First-principles data

DFT-PBEsol predicts that tetragonal Mn3Co3Sn2 in P4mm (remark: not the ground state) has a density of states within about 0.2 eV of the Fermi level of 1.150 states/eV per atom, a spin polarisation near the Fermi level of -29.81 % and a largest spin moment on one atom of 2.631 μB.

DFT-PBEsol gives HfSi3C2Ge2 in Pmm2 a density of states within about 0.2 eV of the Fermi level of 0.330 states/eV per atom.

optB88-vdW gives WAlN2 in P63/mmc a density of states within about 0.2 eV of the Fermi level of 0.311 states/eV per atom.

LAK predicts that SnSeTe in P63mc has a density of states within about 0.2 eV of the Fermi level of 0.497 states/eV per atom.

AM05 predicts that cubic Fe4P in P-43m has a density of states within about 0.2 eV of the Fermi level of 0.991 states/eV per atom, a spin polarisation near the Fermi level of -25.32 % and a largest spin moment on one atom of 1.969 μB.

PBEsol+D3(BJ) gives orthorhombic CuPb2Sn2 in Ccc2 (in the AuPb2Sn2 lattice) a density of states within about 0.2 eV of the Fermi level of 0.543 states/eV per atom.

LAK gives breithauptite (NiSb) in P63/mmc (-2% axial strain in the [0001] direction) a density of states within about 0.2 eV of the Fermi level of 0.486 states/eV per atom, a mean Fermi velocity of 6.195 10⁵ m/s, an energy relative to the unstrained cell of 2.830 meV/atom and a uniaxial stress, positive in tension of -2.582 GPa.

r2SCAN+rVV10 gives SnSiGe2 in R3m a density of states within about 0.2 eV of the Fermi level of 0.032 states/eV per atom.

DFT-PBEsol gives orthorhombic TiMoVN3 in Imm2 (under 3 GPa pressure) a density of states within about 0.2 eV of the Fermi level of 0.625 states/eV per atom.

DFT (r2SCAN) gives cubic PtNiSi in F-43m (under 20 GPa pressure) a density of states within about 0.2 eV of the Fermi level of 0.517 states/eV per atom and a mean Fermi velocity of 7.662 10⁵ m/s.

vdW-DF-cx gives rhombohedral AlCu in R-3m a density of states within about 0.2 eV of the Fermi level of 0.343 states/eV per atom and a mean Fermi velocity of 8.986 10⁵ m/s.

DFT-PBE predicts that PtNi3Al4 in P4/mmm (-1.5% uniaxial strain along [110]) has a density of states within about 0.2 eV of the Fermi level of 0.421 states/eV per atom.

DFT-PBE predicts that orthorhombic Ag2CuSn in Pmn21 has a density of states within about 0.2 eV of the Fermi level of 0.272 states/eV per atom.

DFT-PBEsol predicts that tetragonal AgGaSeTe in P4mm (in the NaGaSeTe lattice) has a density of states within about 0.2 eV of the Fermi level of 0.520 states/eV per atom and a mean Fermi velocity of 5.697 10⁵ m/s.

DFT-PBE gives W2MoCrN4 in Cm (remark: doubtful) a density of states within about 0.2 eV of the Fermi level of 0.516 states/eV per atom.

AM05 predicts that Ti2CN in R-3m has a density of states within about 0.2 eV of the Fermi level of 0.316 states/eV per atom and a mean Fermi velocity of 6.201 10⁵ m/s.

DFT-PBEsol gives rhombohedral NbV2MoS6 in R3 (+1.5% equibiaxial strain in (0001), other strain components zero) a density of states within about 0.2 eV of the Fermi level of 0.657 states/eV per atom, a spin polarisation near the Fermi level of 19.97 %, a largest spin moment on one atom of 0.760 μB, an energy relative to the unstrained cell of 4.353 meV/atom and a mean in-plane stress, positive in tension of 3.182 GPa.

DFT (LDA) gives orthorhombic TiNi in Pmma (under 9 GPa pressure) a density of states within about 0.2 eV of the Fermi level of 0.955 states/eV per atom, a mean Fermi velocity of 2.972 10⁵ m/s and an enthalpy relative to the CsCl type structure of -47.24 meV/atom.

LAK gives monoclinic VNi3GeSi3 in Pm a density of states within about 0.2 eV of the Fermi level of 0.464 states/eV per atom.

WC gives orthorhombic ZrPtSi4 in Amm2 (under 6 GPa pressure) a density of states within about 0.2 eV of the Fermi level of 0.453 states/eV per atom.

r2SCAN+rVV10 predicts that trigonal NbMoS3Se in P3m1 has a density of states within about 0.2 eV of the Fermi level of 0.438 states/eV per atom.

DFT-PBE predicts that orthorhombic NbW in Cmmm (under 9 GPa pressure) has a density of states within about 0.2 eV of the Fermi level of 0.619 states/eV per atom.

DFT-PBE predicts that γ-TiCu in P4/nmm has a density of states within about 0.2 eV of the Fermi level of 0.621 states/eV per atom and a mean Fermi velocity of 3.802 10⁵ m/s.

DFT-PBE gives a two-dimensional (2D) nanosheet of Ge2S2TeSe (under an in-plane biaxial strain of -1.6%) a density of states within about 0.2 eV of the Fermi level of 0.333 states/eV per atom, an energy relative to the unstrained cell of 5.861 meV/atom and a mean in-plane stress, positive in tension of -1.607 N/m.